r2SCAN on r2SCAN+rVV10 geometries run on pristine Ir(111), Cl atom (bonded to 3 Ir of the surface) of the adsorbed product of the step MoO2Cl2 → MoO2Cl* + Cl*, coverage 0.98 per nm² (remark: the product may have lower forms) finished: Bader charge on Cl in the ground state = -0.34 e, QTAIM charge of Cl in the presence of the core hole, including the hole's charge = 0.02 e, gain in QTAIM electron population of the adsorbate due to the core hole (exaggerates the charge transfer) = 0.69
r2SCAN on r2SCAN+rVV10 geometries run on bare alpha-Al2O3 (0001), Cl atom (in Cl5Si2; bonded to Si, and to Al of the surface; Cl-Si 2.39 Å, Cl-surface Al 2.39 Å) of reacted Si2Cl6 (split into Cl5Si2 (on Al and O) and Cl (on Al)), coverage 0.73 per nm² (remark: other products may be lower) finished: Bader charge on Cl in the ground state = -0.75 e, QTAIM charge of Cl in the presence of the core hole, including the hole's charge = -0.04 e, gain in QTAIM electron population of the adsorbate due to the core hole (exaggerates the charge transfer) = 0.16
r2SCAN on r2SCAN+rVV10 geometries run on α-quartz SiO2(0001) with 9.7 geminal silanols per nm², Cl atom (in Cl3Hf; bonded to Hf; one of 3 alike) of the adsorbed product of the step O-H* + HfCl4 → O-HfCl3* + HCl, coverage 0.70 per nm² (remark: the product may have lower forms) finished: Bader charge on Cl in the ground state = -0.61 e, QTAIM charge of Cl in the presence of the core hole, including the hole's charge = 0.11 e, gain in QTAIM electron population of the adsorbate due to the core hole (exaggerates the charge transfer) = 0.14, CLS_max − CLS_min for Cl 2p3/2 over like atoms (initial state) = 0.31 eV
r2SCAN on r2SCAN+rVV10 geometries run on pristine Mo(110), Cl atom (bonded to 3 Mo of the surface) of the adsorbed product of the step MoOCl4 → MoOCl3* + Cl*, coverage 0.89 per nm² (remark: the product may have lower forms) finished: Bader charge on Cl in the ground state = -0.61 e, QTAIM charge of Cl in the presence of the core hole, including the hole's charge = -0.10 e, gain in QTAIM electron population of the adsorbate due to the core hole (exaggerates the charge transfer) = 0.57
r2SCAN on r2SCAN+rVV10 geometries run on clean RuAl(110), Cl atom (bonded to Ru of the surface) of intact adsorbed SnCl4, coverage 1.00 per nm² (remark: partly dissociated, with a bond stretched by over 18%; at best metastable, as a reacted form is lower) finished: Bader charge on Cl in the ground state = -0.56 e, QTAIM charge of Cl in the presence of the core hole, including the hole's charge = -0.03 e, gain in QTAIM electron population of the adsorbate due to the core hole (exaggerates the charge transfer) = 0.61
r2SCAN on r2SCAN+rVV10 geometries run on bare Pnma-NiSi(010) (shortest cell edge along b), Cl atom (bonded to B, and to Ni of the surface) of intact adsorbed BCl3, coverage 0.89 per nm² (remark: the thin slab distorts; the surface is metastable, as it has a lower form; at best metastable, as a reacted form is lower) finished: Bader charge on Cl in the ground state = -0.66 e, QTAIM charge of Cl in the presence of the core hole, including the hole's charge = -0.06 e, gain in QTAIM electron population of the adsorbate due to the core hole (exaggerates the charge transfer) = 0.51
r2SCAN on r2SCAN+rVV10 geometries run on pristine Rh(111), Cl atom (in Cl3Ti; bonded to Ti) of the adsorbed product of the step TiCl4 → TiCl3* + Cl*, coverage 1.01 per nm² (remark: the product may have lower forms) finished: Bader charge on Cl in the ground state = -0.58 e, QTAIM charge of Cl in the presence of the core hole, including the hole's charge = 0.03 e, gain in QTAIM electron population of the adsorbate due to the core hole (exaggerates the charge transfer) = 0.69
r2SCAN on r2SCAN+rVV10 geometries run on bare amorphous InGaZnO4, Cl atom (bonded to Si; one of 2 alike) of intact adsorbed SiHCl3, coverage 0.86 per nm² (remark: one small patch, and a learned potential made the glass; partly dissociated, with a bond stretched by over 18%; at best metastable, as a reacted form is lower) finished: Bader charge on Cl in the ground state = -0.71 e, QTAIM charge of Cl in the presence of the core hole, including the hole's charge = 0.04 e, gain in QTAIM electron population of the adsorbate due to the core hole (exaggerates the charge transfer) = 0.20, CLS_max − CLS_min for Cl 2p3/2 over like atoms (initial state) = 0.32 eV
r2SCAN on r2SCAN+rVV10 geometries run on hydroxylated β-Ga2O3(010) surface with 5.8 terminal and 5.8 bridging OH groups per nm², Cl atom (in ClMoO2; bonded to Mo) of the adsorbed product of the step O-H* + MoO2Cl2 → O-MoO2Cl* + HCl, coverage 0.73 per nm² (remark: the product may have lower forms) finished: Bader charge on Cl in the ground state = -0.53 e, QTAIM charge of Cl in the presence of the core hole, including the hole's charge = 0.11 e, gain in QTAIM electron population of the adsorbate due to the core hole (exaggerates the charge transfer) = 0.28
r2SCAN on r2SCAN+rVV10 geometries run on Si(100)-(2×1), with one H on each dimer atom, Cl atom (in Cl2HSi; bonded to Si; one of 2 alike) of the adsorbed product of the step Si-H* + SiHCl3 → Si-SiHCl2* + HCl, coverage 0.85 per nm² (remark: the product may have lower forms) finished: Bader charge on Cl in the ground state = -0.75 e, QTAIM charge of Cl in the presence of the core hole, including the hole's charge = 0.01 e, gain in QTAIM electron population of the adsorbate due to the core hole (exaggerates the charge transfer) = 0.40
r2SCAN on r2SCAN+rVV10 geometries run on pristine Ru(0001), Cl atom (bonded to Si, and to Ru of the surface; one of 2 alike) of intact adsorbed Si2Cl6, coverage 0.99 per nm² (remark: at best metastable, as a reacted form is lower) finished: Bader charge on Cl in the ground state = -0.73 e, QTAIM charge of Cl in the presence of the core hole, including the hole's charge = -0.15 e, gain in QTAIM electron population of the adsorbate due to the core hole (exaggerates the charge transfer) = 0.61
r2SCAN on r2SCAN+rVV10 geometries run on bare hexagonal La2O3(0001) surface, Cl atom (in ClMoO2; bonded to Mo) of the adsorbed product of the step MoO2Cl2 → MoO2Cl* + Cl*, coverage 0.83 per nm² (remark: the product may have lower forms; a little less sure, as it converged slowly) finished: QTAIM charge of Cl in the presence of the core hole, including the hole's charge = 0.12 e, gain in QTAIM electron population of the adsorbate due to the core hole (exaggerates the charge transfer) = 0.31
r2SCAN on r2SCAN+rVV10 geometries run on β-Si3N4(0001) slab terminated by 6.0 NH2 and 6.0 NH per square nanometer of surface, Cl atom (in AlCl2H5HfN3; bonded to Al; accepting 2 H bonds from N) of the adsorbed product of the step Hf-N-H* + AlCl3 → Hf-N-AlCl2* + HCl (earlier: HfCl4 binds at N-H and loses Cl as HCl, then NH3 replaces the grafted group's Cl with NH2, releasing HCl (three times)), coverage 0.67 per nm² (remark: the product may have lower forms) finished: Bader charge on Cl in the ground state = -0.83 e, QTAIM charge of Cl in the presence of the core hole, including the hole's charge = -0.01 e, gain in QTAIM electron population of the adsorbate due to the core hole (exaggerates the charge transfer) = 0.12
r2SCAN on r2SCAN+rVV10 geometries run on non-crystalline HfO2 carrying 6.7 OH per nm² of surface, Cl atom (bonded to Zr, and to Hf of the surface; Cl-Zr 2.57 Å, Cl-surface Hf 2.62 Å) of intact adsorbed ZrCl4, coverage 0.84 per nm² (remark: one small patch, and a learned potential made the glass; a bond of the surface opens) finished: Bader charge on Cl in the ground state = -0.68 e, QTAIM charge of Cl in the presence of the core hole, including the hole's charge = 0.03 e, gain in QTAIM electron population of the adsorbate due to the core hole (exaggerates the charge transfer) = 0.20
r2SCAN on r2SCAN+rVV10 geometries run on clean AlN(10-10), Cl atom (bonded to Al of the surface) of reacted MoO2Cl2 (split into ClMoO2 (on Al and N) and Cl (on Al)), coverage 1.08 per nm² (remark: other products may be lower) finished: Bader charge on Cl in the ground state = -0.82 e, QTAIM charge of Cl in the presence of the core hole, including the hole's charge = 0.00 e, gain in QTAIM electron population of the adsorbate due to the core hole (exaggerates the charge transfer) = 0.16
DFT (r2SCAN) run on wolfram (W) in Im-3m, no. 229, Cl_i diffusion, at the highest saddle for diffusion in three dimensions, Cl next to 5 W finished: q_Bader(Cl) = -1.05 e, Bader atomic volume of chlorine = 12.4 Å^3
r2SCAN on r2SCAN+rVV10 geometries run on bare TiN(100), Cl atom (bonded to Zr, and to Ti of the surface; one of 4 alike) of intact adsorbed ZrCl4, coverage 0.86 per nm² finished: Bader charge on Cl in the ground state = -0.70 e, QTAIM charge of Cl in the presence of the core hole, including the hole's charge = -0.06 e, gain in QTAIM electron population of the adsorbate due to the core hole (exaggerates the charge transfer) = 0.63
r2SCAN on r2SCAN+rVV10 geometries run on pristine Cu(111), Cl atom (bonded to 3 Cu of the surface) of the adsorbed product of the step SiH2Cl2 → SiH2Cl* + Cl*, coverage 1.14 per nm² (remark: the product may have lower forms) finished: Bader charge on Cl in the ground state = -0.54 e, QTAIM charge of Cl in the presence of the core hole, including the hole's charge = -0.03 e, gain in QTAIM electron population of the adsorbate due to the core hole (exaggerates the charge transfer) = 0.55